* ZrTiSbP (P-6m2): r²SCAN Drude plasma energy ħΩ_p 2.19 eV, Fermi-surface rms average of vF 3.40 ×10⁵ m/s, resistivity–mean free path product (ρλ) 38.1 ×10⁻¹⁶ Ω m², minimum plasma frequency 1.93 eV, max. plasma freq. 2.31 eV, product of resistivity and electron mean free path along the most favourable axis 33.5 ×10⁻¹⁶ Ω m²
* cubic Pd3VSe4 (P-43m): r2SCAN+rVV10 magnetic moment at the Pd site 0.13 μB, magnetic moment at the V site 0.36 μB
* tetragonal YRuAsO (P4/nmm): r²SCAN mean Bader effective charge QB of Y 2.14 e, mean Bader effective charge QB of Ru -0.24 e, mean Bader effective charge QB of As -0.47 e, mean Bader effective charge QB of O -1.43 e
* orthorhombic Y3ZnGa (Cmcm): r²SCAN mean atomic volume 24.9 Å³ per atom
* tetragonal Ba2ZnAl4Ge3 (P-4m2): r²SCAN intensity reflection coefficient at 450 nm 54 %, intensity reflection coefficient at 550 nm 57 %, intensity reflection coefficient at 633 nm 56 %, intensity reflection coefficient at 650 nm 57 %
* tetragonal IrAl3 (P4_2/mnm): r²SCAN CIELAB lightness L* 77, a* value 1, b* -2, C* value in CIELAB color space 2
* cubic Ca3PN (Pm-3m): r²SCAN density-of-states mass of conduction electrons 0.67 m0, CB effective density of states at 300 K 1.4e+19 cm⁻³, CB1–CB2 separation 0.00 eV, mh* 0.45 m0, mdh* 0.85 m0, valence band effective density of states Nv at 300 K 2e+19 cm⁻³
* tetragonal TmNi2B2C (I4/mmm): r²SCAN bare Drude plasma energy 4.77 eV, smallest principal value of unscreened ħω_p 4.60 eV, lowest plasmon frequency 19.82 eV, solar energy absorption of an opaque layer 45 %, luminous transmittance of a 10 nm thick film 26 %, hyperbolic bandwidth 0.00 eV
* hexagonal YNiSb (P6_3mc): r²SCAN N_4d(EF) of Y in states/(eV·Y atom) 0.12, N_3d(EF) of Ni in states/(eV·Ni atom) 0.079, N_5s(EF) of Sb in states/(eV·Sb atom) 0.003, N_5p(EF) of Sb in states/(eV·Sb atom) 0.060
* HfMo3 (Immm): r²SCAN volume-specific absorption cross-section σ_abs/V of a small sphere in H₂O (400–700 nm) 10 μm²/μm³, volume-specific absorption cross-section σ_abs/V of a small sphere in H₂O (700–1350 nm) 3.4 μm²/μm³
* trigonal CsKNaSb (P-3m1): r2SCAN+rVV10 principal component of the electric field gradient at the cesium site -2.33 ×10²¹ V/m², Cs quadrupolar asymmetry parameter ηQ 0.00, abs(CQ) for Cs 0.193 MHz, highest Cs NQR frequency 0.041 MHz, principal component of the electric field gradient at the potassium site -0.63 ×10²¹ V/m², K quadrupolar asymmetry parameter ηQ 0.00
* hexagonal BiPd2Te2 (P6_3/mmc): r2SCAN+rVV10 5s orbital population per Te atom (occupied states) 1.9, centroid of the occupied Te 5s PDOS (EF = 0) -11.43 eV, 5p orbital population per Te atom (occupied states) 4.1, centroid of the occupied Te 5p PDOS (EF = 0) -3.13 eV